Calculated properties

| Compound | Case | Theory | Remark | Result |
|---|---|---|---|---|
| bare Al(111) slab | C atom (bonded to 2 C and O, and to Al of the surface) of intact adsorbed acetylacetone (enol), areal coverage of 0.91 per square nanometer | r2SCAN ΔSCF on r2SCAN+rVV10 geometries | not checked against measurements | core-level C 1s binding-energy shift (relative to C bonded to O and 2 C in gaseous Hacac, 1.31, 1.38 and 1.49 Å from its heavy neighbours, after adding the adsorbate-free surface's work function) -3.32 eV; initial-state part of the C 1s shift (relative to C bonded to O and 2 C in gaseous Hacac, 1.31, 1.38 and 1.49 Å from its heavy neighbours, after adding the adsorbate-free surface's work function) -0.58 eV; final-state (screening) part of the C 1s shift (relative to C bonded to O and 2 C in gaseous Hacac, 1.31, 1.38 and 1.49 Å from its heavy neighbours, after adding the adsorbate-free surface's work function) -2.74 eV |
| clean C54-TiSi2(001) | C atom (bonded to 3 H and C, and to Ti of the surface) of intact adsorbed AlEt3, areal coverage of 0.64 per square nanometer | RPBE ΔSCF on r2SCAN+rVV10 geometries | not checked against measurements; the thin slab distorts; the surface is metastable, as it has a lower form | core-level C 1s binding-energy shift (relative to C bonded to 3 H and C in gaseous AlEt3, after adding the adsorbate-free surface's work function) -1.75 eV |
| Si(100)-(2×1), with one F on each dimer atom | C atom (in CH3; bonded to 3 H, and to Si of the surface) of reacted AlMe3 (split into C2H6AlF (with F from the slab, on F) and CH3 (on Si)), coverage 0.85 per nm² | PBEsol ΔSCF on r2SCAN+rVV10 geometries | not checked against measurements; other products may be lower | core-level C 1s binding-energy shift (relative to C bonded to 3 H and Al in gaseous AlMe3) 0.39 eV |
| bare Cu(100) slab | C atom (bonded to 2 H, O and C) of intact adsorbed EtOH, areal coverage of 0.99 per square nanometer | RPBE ΔSCF on r2SCAN+rVV10 geometries | not checked against measurements | core-level C 1s binding-energy shift (relative to C bonded to 2 H, O and C in gaseous EtOH, after adding the adsorbate-free surface's work function) -1.31 eV |